DFT results

A (010)-oriented surface of PtPd5Si3 in Amm2 (11.2 Å film) was studied in DFT-PBE, where its E_surf equals 1.4 J m-2.

Within DFT-PBE, the (10-11) surface of rhombohedral Sb in R-3m (14.4 Å film) is found to have a mean nearest-neighbor separation of 2.963 Å, a distance between the top and bottom atomic planes of the slab of 12.69 Å and a closest atom–atom distance of 2.959 Å.